{"formula": "Ti₃GeN₂", "sg": "P6₃/mmc", "xc": "MS-PBEl", "DOS within ~0.4 eV of EF [states/eV per atom]": 0.432}
{"formula": "Ta₄PdPt₅", "sg": "Amm2", "xc": "r²SCAN", "DOS within ~0.4 eV of EF [states/eV per atom]": 0.571, "max. Γ phonon freq. (computed cell) [1/cm]": 201.5, "E_mix (ref. Ta₂Pd₃ and Ta₂Pt₃, both I4/mmm) [meV atom⁻¹]": -18.41}